Simulation summary

crystal & system & theory & remark & result \\
\hline
amorphous InGaZnO4 & O atom (bonded to 2 In and 2 Zn; to 2 In and 1 Zn without the defect; 3.94 Å from the defect) at an O vacancy (charge +2; the missing O was bonded to 1 In, 1 Ga and 1 Zn; nearest metals Zn at 2.0 Å, Ga at 2.3 Å, In at 2.5 Å, Ga at 3.1 Å and Ga at 3.3 Å) & HSE06 on r²SCAN geometries & such values missed their lab check; a learned potential made the glass & ¹⁷O quadrupole coupling constant (C_Q) -2.33 MHz \\
amorphous Ga-Zn oxide (Ga:Zn = 1:2) & O atom (bonded to 3 Ga; 3.26 Å from the defect) at interstitial H (charge +1; as a hydroxyl; nearest metals Zn at 2.5 Å, Zn at 2.5 Å, Zn at 2.7 Å, Zn at 2.9 Å and Zn at 3.2 Å) & r2SCAN meta-GGA & such values missed their lab check; a learned potential made the glass; includes a lasting rearrangement of the glass & ¹⁷O quadrupole coupling constant (C_Q) 5.14 MHz; EFG asymmetry parameter η 0.79 \\
amorphous Ga-Zn oxide (Ga:Zn = 5:1) & O atom (neighbours Ga at 1.82 Å (which has 4 O), Ga at 1.84 Å (5 O), Ga at 1.90 Å (4 O); 2.58 Å from the defect) at interstitial H (charge -1; as H on metal; nearest metals Ga at 1.6 Å, Ga at 2.5 Å, Ga at 2.8 Å, Ga at 3.0 Å and Ga at 3.3 Å) & LAK on r²SCAN geometries & such values missed their lab check; a learned potential made the glass; usually not the lowest form at this charge & ¹⁷O quadrupole coupling constant (C_Q) 5.14 MHz; EFG asymmetry parameter η 0.34 \\
amorphous In-Ga-Zn oxide (In:Ga:Zn = 3:1:1) & O atom (bonded to 2 In and 2 Ga; 3.95 Å from the defect) at interstitial H (charge +1; as a hydroxyl; nearest metals Ga at 2.5 Å, Zn at 2.6 Å, In at 2.7 Å, In at 2.9 Å and In at 3.1 Å) & LAK on r²SCAN geometries & such values missed their lab check; a learned potential made the glass & ¹⁷O quadrupole coupling constant (C_Q) 3.86 MHz \\